monoclinic CdMgZn₄O₆ (space group Cm) was studied in DFT-LDA (remark: doubtful: it includes the strain energy of another functional's geometry), where its alloy formation enthalpy from the Cm parent compounds CdZn₅O₆ and CdMg₅O₆ equals -0.559 meV atom⁻¹.